Calculated properties

Crystal & Space group & System & Method & Film's refractive index n at 295 nm & Film's extinction coefficient k at 295 nm \\
\hline
WAlO$_4$ & #12 & gap: HSE06, wavelength: 295, period: 100, width: 30, height: 150 & r²SCAN+U with the gap of HSE06, with independent particles & 3.29 & 1.20 \\